Computed values

crystal, system, theory, remark, quadrupole coupling C_Q of ¹⁷O [MHz]
amorphous InGaZnO4 of low density (5.24 g/cm³), "O atom (bonded to 2 Ga and 1 Zn; 2.52 Å from the defect) at an O vacancy holding one H (charge -1; as H on metal; the missing O was bonded to 2 In and 1 Zn; nearest metals In at 1.6 Å, In at 1.8 Å, Zn at 2.2 Å, Zn at 2.6 Å and In at 3.4 Å)", LAK on r2SCAN geometries, "such values missed their lab check; a learned potential made the glass; metals trap two of the electrons, and in HSE06 such forms are almost never as stable as charge +1", 4.58